PBEsol predicts that CoNi2S4 [I4_1/amd, #141] has a density of states N(E) averaged over approximately E_F ± 0.4 eV of 0.510 states/eV per atom.